[WC] 2H-SiC (space group P63mc): ΔE relative to Pm = -823.8 meV per atom